DFT results

Calculations on a sheet of Ta2Nb2OSe7 with GGA-PBE (remark: doubtful) yield a work function of 4.8 eV. Calculations on a sheet of TaSe2 with GGA-PBEsol yield a work function of 4.7 eV. Calculations on a sheet of TiSTe (+2% uniaxial strain along the shortest lattice vector) with r²SCAN (remark: doubtful) yield a work function of 5.0 eV. With LDA, we obtain for a sheet of Ge2S2TeSe (-0.8% in-plane biaxial strain) (remark: doubtful) a work function of 5.0 eV. With GGA-PBEsol, we obtain for a sheet of PbSnGeTe4 (+0.8% in-plane biaxial strain) (remark: doubtful) a work function of 5.2 eV. Calculations on a sheet of NbMoO4 with LDA yield a work function of 7.7 eV. Calculations on a sheet of PTeAsSe2 (+6% uniaxial strain in its plane, at right angles to a shortest lattice vector, other dimensions held) with GGA-PBE (remark: doubtful) yield a work function of 4.7 eV. With GGA-PBEsol, we obtain for a sheet of TiZrPTe2 (+4.8% uniaxial strain in its plane, at right angles to a shortest lattice vector, other dimensions held) a work function of 5.1 eV. With LDA, we obtain for a sheet of CrTe2 (-1.6% uniaxial strain along a shortest lattice vector) a work function of 5.3 eV. With LDA, we obtain for a sheet of W2Sn2STe7 (remark: doubtful) a work function of 4.9 eV. With GGA-PBE, we obtain for a sheet of BiNbSe4 (in-plane uniaxial ε = -1.5%, ⊥ shortest lattice translation) a work function of 5.7 eV. With rSCAN, we obtain for a sheet of Ni2SeTe (-1.2% uniaxial strain along a shortest lattice vector) (remark: doubtful) a work function of 5.1 eV.